Simulation summary

| Crystal | Space group | Case | Functional | Remark | Result |
|---|---|---|---|---|---|
| SiH3(NMe2) adsorbed on bare tetragonal W2N(001), of the β-Mo2N type | - | undissociated, 0.68 molecules/nm² | r²SCAN+rVV10 | partly dissociated, with a bond stretched by over 18%; the surface is metastable, as it has a lower form; at best metastable, as a reacted form is lower in r2SCAN+rVV10 | largest change in C-N bond length on adsorption 0.034 Å |
| ordered Hf$_{0.5}$Zr$_{0.5}$O$_2$ | Pc | yttrium on the zirconium site paired with aluminum on the zirconium site, polar orthorhombic phase, Hf and Zr in alternate (001) planes, charge -1, spin 1/2, about C1 symmetry, nucleus: Hf with 7 O at 2.03 to 2.30 Å, 2.3 Å from the atom with the most spin | r²SCAN on HSE06 geometries | this charge is never the stable one; the isotropic part lacks core polarization | isotropic hyperfine coupling constant of ¹⁷⁷Hf -9.66 MHz; ¹⁷⁷Hf dipolar HFC A$_{dip}$ (A∥ = A$_{iso}$ + 2A_dip) -0.24 MHz |
| zinc-blende GaP | F-43m | Si on Ga's site next to a vacancy of Ga, charge 0, Cs symmetry, local vibrational mode: the 4th highest of 4, mostly of atoms other than the defect's Si, in a phonon gap | r2SCAN | its lab check passed, but had no case like this; the ground state's spin is unsure; a nearby empty level may soften the modes too much | ²⁸Si→³⁰Si isotope shift of the harmonic frequency for the defect's Si atom -0.7 cm⁻¹ |
| amorphous In-Ga oxide (In:Ga = 1:1) | - | O atom (neighbours Ga at 1.91 Å (which has 5 O), In at 2.04 Å (5 O), In at 2.13 Å (6 O)), defect-free, quenched sample 6, 1 eV broadening, energy scale calibrated to ZnO's measured peak | r²SCAN with half a core hole | such values missed their lab check; a learned potential made the glass | O K-edge onset energy (σ = 0.25 Mb) 531.34 eV; centroid energy of the O K-edge absorption spectrum between 528 and 548 eV 538.78 eV; O K-edge XAS peak position (1st of 2 peaks) 533.1 eV; E$_{peak}$ (O K-edge XAS, 2nd of 2 peaks) 539.6 eV |
| amorphous InZnO_x (In/Zn = 1/2) | - | O atom (bonded to 2 In and 2 Zn; 2.54 Å from the defect) at an O vacancy (charge +2; the missing O was bonded to 2 In and 2 Zn; nearest metals Zn at 1.9 Å, In at 1.9 Å, Zn at 2.0 Å, In at 2.5 Å and Zn at 3.0 Å) | LAK on r²SCAN geometries | such values missed their lab check; a learned potential made the glass; the sign means little, as η is near 1 | ¹⁷O QCC (C_Q) 2.05 MHz |
| amorphous In-Ga-Zn oxide (In:Ga:Zn = 1:1:2) | - | O atom (neighbours Zn at 1.89 Å (which has 4 O), In at 2.12 Å (6 O), In at 2.13 Å (6 O)), defect-free, quenched sample 8, 1 eV broadening, energy scale calibrated to ZnO's measured peak | r²SCAN with half a core hole | not checked against measurements; a learned potential made the glass | O K-edge absorption cross section at the 1st of 4 peaks 0.76 Mb; absolute height of the 2nd of 4 peaks in the oxygen K-edge absorption spectrum 0.90 Mb; maximum cross-section of the 3rd of 4 peaks in the O K-edge absorption spectrum 0.84 Mb; photoabsorption cross-section σ at O K-edge peak 4 of 4 0.55 Mb |
| C2H5 adsorbed on Ru(0001) precovered with 1.9 chd per nm² | - | 1.59 nm² cell, chd: 1,3-cyclohexadiene | RPBE//rev-vdW-DF2 | the same calculation in rev-vdW-DF2 missed its lab check on clean surfaces; the clean surface's cell may differ in width | coverage-induced change in adsorption energy from the clean surface (positive if weaker) 0.32 eV |
| VCl$_4$ + SiCl$_2$ → V(SiCl$_3$)Cl$_3$ (insertion, gas phase) | - | - | PBE0-D3(BJ) on a saddle from the learned potential OrbMol-v2 | not checked against measurements; DFT didn't confirm this saddle | electronic energy of the doublet transition state relative to the separated reactants -23.9 kJ mol⁻¹ |
| C (carbon) | Fd$\bar{3}$m | sulfur-vacancy complex, charge -1, spin 1/2, about D3d symmetry, nucleus: C with 4 C at 1.54 to 1.56 Å, 3.13 Å from the atom with the most spin, mean of 6 alike | DD-PBE0 on HSE06 geometries | - | isotropic ¹³C hyperfine coupling constant 8.37 MHz; dipolar part of the ¹³C hyperfine interaction, (A∥ − A$_{iso}$)/2 2.05 MHz; site spin magnetisation (Voronoi-cell integration) 0.017 electrons |
| Zn(C$_2$H$_5$)$_2$ on Cl-precovered Ir(111) (6.8 Cl/nm²) | - | slab cell with a surface area of 1.03 nm² | optB88-vdW//rev-vdW-DF2 | the same calculation in rev-vdW-DF2 missed its lab check on clean surfaces; an adsorbed state may be short-lived; it may split as it lands | E$_{ads}$ (negative if bound) -1.39 eV; coverage-induced change in adsorption energy from the clean surface (positive if weaker) 0.42 eV |
| a-In–Ga–Zn–O with cation ratio In:Ga:Zn = 1:2:1 | - | hydroxyl's H at interstitial H (charge -1; with two electrons trapped on metals) | HSE06 on r²SCAN geometries | such values missed their lab check, which had only other elements; a learned potential made the glass; some sites may ionize in a larger cell; most sites include a lasting rearrangement of the glass; most sites are probably less stable than at charge +1 | avg. absolute ²H QCC (C_Q, 5 sites, attached O bonded to 2 In + 1 Ga) 0.249 MHz |
| OH-terminated α-cristobalite SiO$_2$(101) with 4.9 OH nm⁻² as single silanols | - | reaction O-SiH2(NEt2)* + H2O2 → O-SiH2(OOH)* + HNEt2 (co-reactant's ligand exchange; following O-H* + SiH2(NEt2)2 → O-SiH2(NEt2)* + HNEt2; the grafted Si is bonded to one O of the surface), A$_{cell}$ = 1.63 nm² | rev-vdW-DF2//r²SCAN+rVV10 | not checked against measurements | pre-reaction adsorption energy (negative = energetically favorable) -0.58 eV; ΔE$_{rxn}$ (separated reactants → separated products, best site found) -0.35 eV |
| reaction of H$_2$O$_2$ with Si(OH)$_3$(SiH$_2$SiH$_3$) in water to give H$_2$O and Si(OH)$_3$(OSiH$_2$SiH$_3$) | - | in pure water, 1 M undissociated molecules, continuum solvation only | PBE0-D3(BJ)/SMD//B3LYP-D4 | checked against only a few measurements | ΔG$_{rxn}$ at 25 °C -508.2 kJ mol⁻¹ |
| the reaction CHC(CF3)O* + O* → CC(CF3)O* + OH* on Rh(100) | - | - | RPBE//rev-vdW-DF2 | not checked against measurements | ΔE$_r$ (each adsorbed species calculated separately) -0.01 eV |
| amorphous Ga-Zn oxide (Ga:Zn = 1:5) | - | O atom (neighbours Zn at 1.95 Å (which has 4 O), Zn at 1.97 Å (4 O), Zn at 1.99 Å (4 O), Zn at 2.01 Å (4 O); 2.16 Å from the defect) at an O vacancy (charge +2; the missing O was bonded to 4 Zn; nearest metals Zn at 2.1 Å, Zn at 2.4 Å, Zn at 2.5 Å, Zn at 2.5 Å and Zn at 3.0 Å), 1 eV broadening, energy scale calibrated to ZnO's measured peak | LAK with a full core hole on r²SCAN geometries | such values missed their lab check; a learned potential made the glass | O K-edge onset energy (σ = 0.25 Mb) 531.92 eV; centroid energy of the O K-edge absorption spectrum between 528 and 548 eV 538.69 eV; O K-edge XAS peak position (1st of 3 peaks) 533.9 eV; E$_{peak}$ (O K-edge XAS, 2nd of 3 peaks) 537.5 eV; E$_{peak}$ (O K-edge absorption, peak 3 of 3) 547.3 eV |
| bare (100)-oriented copper surface | - | ordered monolayer of the alcohol C4H10O (R-OH → RO* + ½ H2, R = butyl) | BEEF-vdW on rev-vdW-DF2 geometries | this kind of calculation missed its lab check | optimal packing density among 3.94, 4.51 and 5.26 (lowest energy per molecule) 4.51 molecules/nm² |
| TaN | P-62m | Pd on N's site, rich limits set by the pure elements or spontaneous vacancies, ignoring other compounds | PBEsol on r²SCAN geometries | not checked against measurements; may not be converged with the cell's size | defect formation energy of dissolved Pd, Ta-rich chemical potentials, bulk Pd reference 5.24 eV; defect formation energy of dissolved Pd, N-rich chemical potentials, bulk Pd reference 7.93 eV |
| Zr(CH3O)(MeCp)2(CH2) adsorbed on Si-terminated ZrSi2(021) (axes c < a < b) | - | - | rev-vdW-DF2 | - | shortest interfacial C–Si bond, adsorbate C to surface Si 1.89 Å; shortest interfacial C–Zr bond, adsorbate C to surface Zr 2.54 Å; length of the longest Zr-C bond within the adsorbed species 2.58 Å; d$_{max}$(C-C) within the adsorbate 1.50 Å; d(Zr–O) in the adsorbate 1.96 Å; d(C–O) in the adsorbate 1.40 Å |
| interstitial H near the Si(001)/HfO$_2$ interface | - | 0.8 Å into the amorphous HfO2 from interface 2, the lower (001) face of Si against HfO2, bonded to 1 O at charge +1, bonded to 2 Hf at charge -1 | TASK | one site in one model; shallow levels aren't counted; its depth differs with its charge | ground-state charge state in the p-type limit (E$_F$ at the Si VBM) 1 e; stable charge state with the Fermi level at the conduction band minimum of Si -1 e |
| 6-layer stack of BN in Ab Bc Ca Ab Ca Bc stacking | - | registry given bottom first, anions in caps | rev-vdW-DF2 | not checked against measurements | lattice constant set equal to that of the freestanding monolayer 2.509 Å; potential step (top vacuum minus bottom vacuum) 141.8 mV; 2D electric polarization along the upward surface normal 1.256 pC/m |
| cubic Y2O3 | Ia-3 | Ge on Y's site next to interstitial H, charge +2, C1 symmetry, local vibrational mode: the highest of 3 found about its light atoms, mainly a stretch of O-H | r2SCAN | rough, as the stretch pulls hard on its neighbours | vibrational frequency in the harmonic approximation 3306 cm⁻¹; harmonic frequency with the defect's H replaced by D 2406 cm⁻¹; harmonic wavenumber after ¹⁶O → ¹⁸O isotopic substitution of one oxygen atom 0.99 Å from the defect's hydrogen 3295 cm⁻¹ |
| gas-phase TS for protolytic formation of Ga(CH$_3$)F$_2$ from Ga(CH$_3$)$_2$F and HF with release of CH$_4$ | - | on the S = 0 spin surface | ωB97X-D3(BJ) | - | length of the Ga-C bond being cleaved 2.12 Å; MBO(Ga–C) for the breaking bond 0.66; length of the H-F bond being cleaved 1.15 Å; MBO(H–F) for the breaking bond 0.45; length of the developing gallium–fluorine bond 2.02 Å; Mayer bond index for the forming Ga-F bond 0.45 |
| CH$_3$CCH on the (001) face of Al/Cu-terminated η2-CuAl in the b < c < a setting | - | - | RPBE//rev-vdW-DF2 | the same calculation in rev-vdW-DF2 missed its lab check | E$_{ads}$ (negative if bound) -1.35 eV; formation energy relative to CH$_4$(g) and H$_2$(g) 3.62 eV |
| gas-phase reaction MoO2(acac)2 + SiH(NH2)3 → MoH(O)2(acac) + Si(NH2)3(OC(CH3)(CHC(O)(CH3))) | - | second reactant: a molecular model of a hydride on nitride; surface modeled: silicon nitride; acac: acetylacetonate | ωB97M-V//ωB97X-D3(BJ) | not checked against measurements | molar reaction enthalpy Δ$_r$H at T = 298 K 35.6 kJ mol⁻¹; molar Gibbs energy change on reaction at 100 °C and a pressure of 1 bar 25.8 kJ mol⁻¹; molar Gibbs energy change on reaction at 200 °C and a pressure of 1 bar 23.4 kJ mol⁻¹; molar Gibbs energy change on reaction at 300 °C and a pressure of 1 bar 21.1 kJ mol⁻¹; molar Gibbs energy change on reaction at 400 °C and a pressure of 1 bar 18.8 kJ mol⁻¹ |
| an α-In2Se3-type monolayer of AlGaSSe2 (Se-Al-S-Ga-Se from the bottom) | - | the polar form is the one with its fourfold metal below, in a form with sixfold metals and the middle anion centred (AbCaB), on the polar form's lattice | r2SCAN | not checked against measurements; the polar form is unstable | total energy referenced to the polar state 455.59 meV per 5-atom cell |
| second transition state in the aqueous cleavage of the Hf-O bond of Hf(OH)3-OTi(OH)3 (a cluster model of doped or mixed HfO2) by H3PO4 | - | 3 further explicit waters, etchant at 1 mol/L, a path on which the metal first binds the new group; at this point: H transfer | ωB97M-V/SMD//B3LYP-D4 | - | Wiberg bond index (WBI) for the Hf-O bond to the departing group 0.44; IAO atomic charge at the Hf centre 1.73 e; IAO charge on the leaving O -0.77 e |
| Al(N(CH3)2)3 adsorbed on Al/Ni-terminated NiAl(110) precovered with 1.2 iPr-amd per nm² | - | 1.64 nm² cell, iPr-amd: N,N'-diisopropylacetamidinate | optB88-vdW//rev-vdW-DF2 | the same calculation in rev-vdW-DF2 missed its lab check on clean surfaces | E$_{ads}$ (negative if bound) -1.89 eV; coverage-induced change in adsorption energy from the clean surface (positive if weaker) 0.80 eV |
| TiSi$_2$ (titanium disilicide) | Cmcm | solute V atoms, chemical potentials bounded by the elemental phases or spontaneous vacancy formation, competing compounds not considered | optB86b-vdW on r²SCAN geometries | the same calculation in r2SCAN missed its lab check; this route is in doubt | Ti-rich equilibrium activation enthalpy of diffusion via V_Ti, with its most stable site as the zero of energy 8.52 eV; activation energy for Ti-vacancy-mediated diffusion at equilibrium under Si-rich conditions, referenced to the most stable site 5.69 eV |
| the gas-phase dissociative ionization e⁻ + SiF3(hmds) → SiF3⁺ + hmds + 2 e⁻ | - | hmds: bis(trimethylsilyl)amido | B2GP-PLYP-D3(BJ)//ωB97X-D3(BJ) | not checked against measurements | thermodynamic threshold (T = 0 K) 14.51 eV |
| GaAs (gallium arsenide) | F$\bar{4}$3m | C substituting for Ga at the As core of the Lomer edge dislocation, Burgers vector 1/2⟨110⟩, line along ⟨110⟩, glide plane (001), core structure: 5/7 ring, one defect per 16.0 Å of line | HSE06 on r²SCAN geometries | the same calculation in r2SCAN missed its lab check in Si; includes the potential of a charged line, which depends on the cell; the crystal between the cell's cores is strongly sheared | binding energy to the dislocation (positive = attractive) at a Fermi level 0.28 eV above the VBM 1.21 eV; binding energy to the dislocation (positive = attractive) at a Fermi level 0.69 eV above the VBM 1.21 eV |
| isolated Au adatom on Mo(110) under 3% biaxial compressive strain | - | - | r²SCAN+rVV10 | not checked against measurements | adatom migration barrier for hopping in the most favourable direction 0.240 eV |
| O interstitial in 3:2:1 (In:Ga:Zn) amorphous In-Ga-Zn oxide | - | site hosting a peroxide (O–O) dimer at q = 0, O neighbours In at 2.28, 2.43, 2.49 Å and O neighbours In at 2.14, 2.20, 2.43 Å | DD-PBE0 | a learned potential made the glass; not checked against measurements, and a related check on crystals missed; a single hole may be bound too weakly; one site in one model; a lower form of another sort isn't counted | (0/−) acceptor level below the conduction band 1.44 eV; (−/2−) double acceptor level below the conduction band 2.00 eV; acceptor ionization energy (0/−) 1.80 eV; (−/2−) double acceptor level above the valence band 1.24 eV |